| Formula | System | Method | Remark | Result |
|---|---|---|---|---|
| fluorinated m-HfO2(-111), F areal density 18.3 × 10¹⁴ cm⁻² | ligand transfer F* + Ga(CH3)3 → CH3* + GaF(CH3)2, which hands CH3 to a top Hf atom (originally bonded to 5 F and 3 O), 1.31 nm² cell | ωB97M-V//r2SCAN+rVV10 | r2SCAN+rVV10 missed its lab check on barriers; a lower path may exist; a more strongly bound state lies off this path; the starting site has a lower form; the surface is metastable, as it has a lower form | overall barrier (largest rise from any state to a later one, desorption included) 1.57 eV |
| inward transport of nitrogen atoms at the (10-11)-oriented ruthenium surface | 1.5 N atoms/nm², from its most stable site up to 2.15 Å deep to that 2.15 to 4.3 Å deep | rev-vdW-DF2 | this method missed its lab check | overall barrier (without zero-point energy) 1.83 eV; zero-point correction to the barrier -0.02 eV; rate prefactor (300 °C) 8e+12 s⁻¹ |
| β-Si3N4(0001) surface with 6.0 NH2/nm² and 6.0 NH/nm² | reaction N-H* + N-Al(NH2)2* → (N)2Al(NH2)* + NH3 (condensation; following N-H* + AlMe3 → N-AlMe2* + CH4 and then N-AlMe2* + NH3 → N-AlMe(NH2)* + CH4 and then N-AlMe(NH2)* + NH3 → N-Al(NH2)2* + CH4; the grafted Al is bonded to one N and two NH2 of the surface), 1.50 nm² cell | HSE06-D3(BJ)//r2SCAN+rVV10 | not checked against measurements; the path ends above the lowest product, and the step's own rise may be far lower | overall barrier (largest rise from any state to a later one, desorption included) 1.27 eV |
| hydroxylated wurtzite ZnO(0001), with 5.6 bridging OH per nm² | reaction OH* + H2O2 → OOH* + H2O (surface group's replacement), 1.08 nm² cell | RPBE//r2SCAN+rVV10 | not checked against measurements; no saddle was found; the barrier from the intact adsorbed state is unknown; the polar slab has an unscreened field; the product isn't quite the equation's | overall barrier (largest rise from any state to a later one, desorption included) 0.42 eV |
| outward diffusion of F at the Ni-terminated δ-Ni2Si(100) surface | axes b < a < c, 1.9 F atoms/nm², from its most stable site up to 2.15 Å deep to that on the surface | r2SCAN+rVV10 on rescaled rev-vdW-DF2 geometries | not checked against measurements; the saddle leads to a state with a displaced host atom | overall barrier (without zero-point energy) 0.41 eV |
| bare α-quartz SiO2(0001), closed by siloxane bridges | etch step (*O)2SiF2 + HF(g) + NH3(g) → (*O)SiF3 + *OH + NH3(g) (HF breaking the Si-O back bond, with NH3 as the proton's relay; once the site has reacted with 2 HF), 1.44 nm² cell | HSE06-D3(BJ)//r2SCAN+rVV10 with a ωB97M-V cluster correction | r2SCAN+rVV10 missed its lab check on barriers; a barrierless path may exist; a better way to the gas may need less; a higher saddle may lie on the way; the saddle covers only a later part of the step | overall barrier (largest rise from any state to a later one, desorption included) 0.99 eV |
| amorphous Al2O3 with 7.2 F/nm² | ligand transfer F* + B(CH3)3 → CH3* + BF(CH3)2, which hands CH3 to a top Al atom (originally bonded to 2 O and 2 F), 1.11 nm² cell | rev-vdW-DF2//r2SCAN+rVV10 | r2SCAN+rVV10 missed its lab check on barriers; a more strongly bound state lies off this path; one patch of a glass that a learned potential made; the surface is metastable, as it has a lower form | overall barrier (largest rise from any state to a later one, desorption included) 0.63 eV |
| outward hopping of atomic B at the W(100) facet | 1.2 B atoms/nm², from its most stable site 2.15 to 4.3 Å deep to that up to 2.15 Å deep | rev-vdW-DF2 | not checked against measurements; a lower route may have been missed | overall barrier (without zero-point energy) 1.79 eV; zero-point correction to the barrier -0.04 eV; rate prefactor (300 °C) 9.2e+12 s⁻¹ |
| F ingress at the Si-terminated (021) face of ZrSi2 | axes c < a < b, the most weakly bound atom of an adsorbed layer of 4.9 F atoms/nm² (3 per cell), with the others left on the surface, from its most stable site on the surface to that up to 2.58 Å deep | r2SCAN+rVV10 on rescaled rev-vdW-DF2 geometries | not checked against measurements; the saddle leads to a state with another adatom moved | overall barrier (without zero-point energy) 3.59 eV |